Computed values

| Crystal | Space group | Case | Functional | Remark | Equilibrium activation energy Q for diffusion via Ru vacancies in the Ru-rich limit, measured from its lowest-energy site [eV] | Equilibrium activation energy Q for diffusion via Ti vacancies in the Ru-rich limit, measured from its lowest-energy site [eV] | Equilibrium activation energy Q for diffusion via Ru vacancies in the Ti-rich limit, measured from its lowest-energy site [eV] | Equilibrium activation energy Q for diffusion via Ti vacancies in the Ti-rich limit, measured from its lowest-energy site [eV] |
|---|---|---|---|---|---|---|---|---|
| RuTi intermetallic | Pm-3m, cubic | dissolved Si, rich limits from the elemental reference phases or the onset of spontaneous vacancy formation, neglecting secondary compound phases | PBEsol on r²SCAN geometries | the same calculation in r2SCAN missed its lab check; this route is in doubt | 9.10 | 4.92 | 5.02 | 6.88 |